First-principles data

[rMS-RPBEl] CeTiGe [P4/nmm]: total magnetic moment per atom = 0.64 Bohr magnetons per atom
[HSEsol] o-TmMnO3: total magnetic moment per atom = 1.20 Bohr magnetons per atom
[PBEsol] Ag2Cr2SiS6 [C2/m] (remark: not the ground state): total magnetic moment per atom = 0.55 Bohr magnetons per atom
[PBEsol] GdCuGe [P63/mmc], (11-20) surface, 4.2 Å film: total magnetic moment per atom = 2.34 Bohr magnetons per atom
[PBEsol] Mn2FeAl3(101) [P4/mmm], film thickness 5.4 Å: total magnetic moment per atom = 1.15 Bohr magnetons per atom
[PBEsol] MnZn2N3(100) [Cmc21], film thickness 4.7 Å (remark: not the ground state): total magnetic moment per atom = 0.28 Bohr magnetons per atom
[HSE06] RuCoNi2 [R-3m]: total magnetic moment per atom = 1.26 Bohr magnetons per atom
[r2SCAN] Li2ReBr6 [P-31m], ultrathin sheet, 2 layers thick (remark: not the ground state): total magnetic moment per atom = 0.33 Bohr magnetons per atom
[PBEsol] Fe5Ni6Cu(010) [Cmmm], film thickness 15.8 Å: total magnetic moment per atom = 1.43 Bohr magnetons per atom
[PBEsol] FeCo5(101) [P4/mmm], film thickness 14.3 Å: total magnetic moment per atom = 1.79 Bohr magnetons per atom
[r2SCAN] corundum-type V2O3 [R-3c], (11-20) surface, 7.2 Å film (remark: doubtful): total magnetic moment per atom = 0.19 Bohr magnetons per atom
[PBEsol] FeCo4Ni4 [I4/mmm], (001) surface, 6.9 Å film: total magnetic moment per atom = 1.37 Bohr magnetons per atom
[r2SCAN] CoNi5(11-20) [P-6m2], film thickness 6.1 Å: total magnetic moment per atom = 0.96 Bohr magnetons per atom
[HISS] CrBr2 [P42/mnm]: total magnetic moment per atom = 1.33 Bohr magnetons per atom
[PBEsol] Cr4Fe5 [I4/mmm]: total magnetic moment per atom = 1.03 Bohr magnetons per atom
[HSE06] HMnCl3 [P-1], ultrathin sheet, 2 layers thick (remark: not the ground state): total magnetic moment per atom = 1.00 Bohr magnetons per atom
[PBEsol] Co3PdNi [Cmcm]: total magnetic moment per atom = 1.21 Bohr magnetons per atom
[r2SCAN] FeCo5Ni12(100) [Cmmm], film thickness 10.4 Å: total magnetic moment per atom = 1.14 Bohr magnetons per atom
[HSE06] SrV3O8(110) [C2/m], film thickness 4.7 Å: total magnetic moment per atom = 0.08 Bohr magnetons per atom
[HISS] Co3CuAl2(110) [P4mm], film thickness 3.9 Å: total magnetic moment per atom = 0.81 Bohr magnetons per atom
[PBEsol] IrPt3Ni3(10-11) [R-3], film thickness 11.0 Å: total magnetic moment per atom = 0.35 Bohr magnetons per atom
[r2SCAN] TiPt2, thin (010)-oriented layer, thickness ~8 Å, Ag replacing the outermost Pt atoms: total magnetic moment per atom = 0.27 Bohr magnetons per atom
[AM05+SOC] Mo6CoRh [Pm-3]: total magnetic moment per atom = 0.20 Bohr magnetons per atom
[HSE06] MnFe2PtNi2 [P4mm] (remark: not the ground state; doubtful: the cells may be in different spin or electronic states, so their differences needn't come from the stated change): total magnetic moment per atom = 2.06 Bohr magnetons per atom
[r2SCAN+SOC] DyNiIn2 [Cmcm]: total magnetic moment per atom = 1.23 Bohr magnetons per atom
[PBEsol] ZrCo4P2(001) [P42/mnm], film thickness 7.0 Å: total magnetic moment per atom = 0.42 Bohr magnetons per atom
[PBEsol] La2CoIr5Rh4 [Immm]: total magnetic moment per atom = 0.12 Bohr magnetons per atom
[MS1] PtCu2, thin (001)-oriented layer, thickness ~11 Å, Fe replacing the outermost Cu atoms: total magnetic moment per atom = 0.64 Bohr magnetons per atom
[PBEsol+SOC] CoPd, thin (0001)-oriented layer, roughly 8 Å in thickness, a {111} face of the cubic parent, outermost palladium substituted with silver: total magnetic moment per atom = 0.86 Bohr magnetons per atom
[r2SCAN] Cr4FeAl6 [Immm] (remark: not the ground state): total magnetic moment per atom = 1.20 Bohr magnetons per atom
[r2SCAN] RbCr5S8 [C2/m]: total magnetic moment per atom = 1.07 Bohr magnetons per atom
[r2SCAN] NiAu(110) [P4/nmm], film thickness 8.0 Å: total magnetic moment per atom = 0.40 Bohr magnetons per atom